Formula	Symmetry	Case	lab value	Method	Remark	Result
Ba$_2$BrInS$_3$	No. 38	-	-	DFT-HSE06	-	calculated minimum direct energy gap 3.12 eV
BBe$_2$LiO$_4$	No. 31	-	-	DFT-HSE06	-	calculated minimum direct energy gap 9.85 eV
S$_2$TlY	No. 166	-	-	DFT-HSE06	-	calculated minimum direct energy gap 3.27 eV
ordered Mg$_{0.5}$Cd$_{0.5}$S	No. 122	-	-	HSEsol	-	calculated minimum direct energy gap 3.17 eV; D$_{calc}$ 3.56 g/cm³; energy relative to competing phases 31 meV/atom
Na$_3$(HSO$_4$)(SO$_4$)·2H$_2$O	No. 1	-	-	DFT-r2SCAN	-	calculated minimum direct energy gap 5.84 eV
Ba$_2$O$_6$SrW	No. 14	-	-	DFT-r2SCAN	-	calculated minimum direct energy gap 3.46 eV
RuSe$_2$ (ruthenium diselenide)	No. 11	-	-	DFT-HSE06	-	calculated minimum direct energy gap 1.04 eV
ordered Hg$_{0.5}$Cd$_{0.5}$O	No. 12	-	-	r²SCANh	-	calculated minimum direct energy gap 1.80 eV; calculated electronic band gap E$_g$ with SOC included 1.82 eV; D$_{calc}$ 8.95 g/cm³; energy relative to competing phases -17 meV/atom
Cs$_2$LaNaP$_2$	No. 137	-	-	DFT-HSE06	-	calculated minimum direct energy gap 2.10 eV
GeO$_6$Sr$_3$	No. 111	-	-	DFT-HSE06	-	calculated minimum direct energy gap 3.98 eV; D$_{calc}$ 4.44 g/cm³; energy relative to competing phases 168 meV/atom
K$_2$Se$_3$ (potassium triselenide)	No. 36	-	-	DFT-PBE	-	calculated minimum direct energy gap 0.88 eV
AlLi$_3$P$_2$	No. 72	-	AlLi3P2 (orthorhombic): density = 1.866 g/cm³ (X-ray density); AlLi3P2 (orthorhombic, Cmce): band gap = 2.75 eV (approximate value)	DFT-HSE06	-	calculated minimum direct energy gap 2.42 eV; D$_{calc}$ 1.85 g/cm³
Cs2Co2O5	Cm	-	-	r²SCAN+U	-	calculated minimum direct energy gap 1.78 eV
FeCl3	R-3c	-	FeCl3 (R-3): density = 2.898 g/cm³ (298 K)	r²SCANh	-	calculated minimum direct energy gap 2.37 eV; D$_{calc}$ 3.13 g/cm³
AgTe$_2$Tm	No. 113	-	-	HSEsol	4f levels left out	calculated minimum direct energy gap 1.45 eV
Ca$_2$O$_4$Ti	No. 227	-	-	DFT-HSE06	-	calculated minimum direct energy gap 5.87 eV; D$_{calc}$ 3.40 g/cm³; energy relative to competing phases 105 meV/atom
NaRhTe2	R-3m	-	-	DFT-HSE06	-	calculated minimum direct energy gap 1.30 eV
Br$_2$Cl$_3$Cs$_2$Pd	No. 123	-	-	HSEsol	-	calculated minimum direct energy gap 1.69 eV; D$_{calc}$ 3.88 g/cm³; energy relative to competing phases 7 meV/atom
Ho2S3	P6322	-	Ho2S3 (monoclinic, P21/m): band gap = 2.58 eV	DFT-HSE06	4f levels left out	calculated minimum direct energy gap 2.17 eV
CsCuK$_4$O$_3$	No. 123	no spin	-	DFT-r2SCAN	-	calculated minimum direct energy gap 1.87 eV
CdIn$_2$P$_3$Rb	No. 40	-	-	DFT-HSE06	-	calculated minimum direct energy gap 0.79 eV
Fe$_2$O$_4$Sr	No. 36	-	-	DFT-HSE06	-	calculated minimum direct energy gap 4.64 eV; D$_{calc}$ 4.36 g/cm³
MgP$_2$Sn	No. 65	-	-	r²SCANh	-	calculated minimum direct energy gap 1.43 eV; D$_{calc}$ 3.25 g/cm³; energy relative to competing phases 67 meV/atom
F$_6$PdTl$_2$	No. 225	-	-	DFT-HSE06	-	calculated minimum direct energy gap 3.07 eV
ordered Cs$_{0.5}$K$_{2.5}$OI	No. 65	-	-	DFT-HSE06	-	calculated minimum direct energy gap 2.00 eV
RbOH·H$_2$O	No. 36	-	-	DFT-PBE	-	calculated minimum direct energy gap 4.21 eV
AlCl₇Pb₂	P31m, no. 157	-	-	DFT-HSE06	-	calculated minimum direct energy gap 4.47 eV
Na2CuTaSe4	Fddd	-	-	DFT-HSE06	-	calculated minimum direct energy gap 2.61 eV; D$_{calc}$ 4.63 g/cm³
cubic perovskite rubidium magnesium fluoride	No. 221	-	-	DFT-HSE06	-	calculated minimum direct energy gap 9.60 eV; D$_{calc}$ 4.07 g/cm³
Cs$_2$SiF$_6$ (cesium hexafluorosilicate)	No. 164	-	-	r²SCAN0	-	calculated minimum direct energy gap 10.87 eV; D$_{calc}$ 4.37 g/cm³
LuTaO4	P4/nbm	-	-	DFT-r2SCAN	-	calculated minimum direct energy gap 4.64 eV
Hg$_6$O$_7$Si$_2$	No. 12	-	-	DFT-HSE06	-	calculated minimum direct energy gap 2.76 eV